Simulation summary

Within r²SCAN, LiCuO [I4/mmm, No. 139] is found to have an electron effective mass of 0.63 m_e.
Na3TlPu2Se6 [C2/m] was studied in r²SCAN+rVV10, where its electron effective mass equals 11.00 m_e.
Within r²SCAN+U, LiCrGeO4 [Imma] is found to have an electron effective mass of 0.61 m_e.
Within r²SCAN+rVV10, Fr₂RuBr₆ [Fm-3m, No. 225] is found to have an electron effective mass of 9.10 m_e.
Zn₂In₂S₅ [P6₃mc, No. 186] was studied in r²SCAN+rVV10, where its electron effective mass equals 0.19 m_e.
Na2PdCl4 [P4/ncc] was studied in r²SCAN, where its electron effective mass equals 1.50 m_e.
Within r²SCAN+rVV10, C₁₀H₈Br₂N₂Pd [C2/c, No. 15] is found to have an electron effective mass of 4.10 m_e.
Within r²SCAN+rVV10, Ba₄GeBr₄ [C2/m, No. 12] is found to have an electron effective mass of 0.57 m_e.
Within r²SCAN+U, spinel mercury chromite is found to have an electron effective mass of 0.32 m_e.
Within r²SCAN, Ra2BiTaO6 [R-3] is found to have an electron effective mass of 0.77 m_e.
NaLiUBr₆ [P-31c, No. 163] was studied in r²SCAN+U, where its electron effective mass equals 31.00 m_e.
Within r²SCAN+rVV10, C₇H₆FNO₄ [C2/c, No. 15] is found to have an electron effective mass of 4.10 m_e.